Computed values

Compound & Case & Functional & Remark & Stable defect charge from VBM to CBM of amorphous InGa$_{3}$Zn$_{2}$O$_{8}$ [e] \\
\hline
hydrogen interstitial near the heterointerface of an amorphous HfO$_{2}$ film on amorphous InGa$_{3}$Zn$_{2}$O$_{8}$ & site in a-HfO$_{2}$ at 3.8 Å from interface no. 2, bound to 1 O in the +1 state and to 3 Hf in the -1 state & HSE06 & one site in one model; shallow levels aren't counted & 1 \\
an O vacancy near the interface of amorphous Al2O3 on amorphous InGa3Zn2O8 & 0.8 Å into the amorphous InGa3Zn2O8 from interface 2, at a site bonded to 1 Al + 2 Ga & HSE06 & one site in one model; shallow levels aren't counted; a lower structure may be missing & 2 \\